We ran r2SCAN+rVV10 on monoclinic Sn3Te2Cl2 [C2/m] and found that its conduction-band effective mass at 2° from the c axis is 0.11 m₀, its effective electron mass in the b direction is 0.18 m₀ and its me* at 2° from the (100) plane normal is 0.31 m₀.
We ran r2SCAN meta-GGA on tetragonal Mg2NF [I4_1/amd] and found that its mn* parallel to the (001) plane is 0.32 m₀ and its electron effective mass along [001] is 0.31 m₀.